* rhombohedral TiSiC2 (R3m), neutral titanium vacancy defect, 28-atom host supercell: DFT-PBEsol mean outward shift of the defect site's first shell of neighbours 0.034 Å, largest shift of a host atom 0.204 Å
* W3MoS8 (Imm2), neutral S-on-W antisite (site 2 of 2), 24-atom cell: PBE+D3(BJ) mean outward shift of the defect site's first shell of neighbours 0.016 Å, largest shift of a host atom 0.061 Å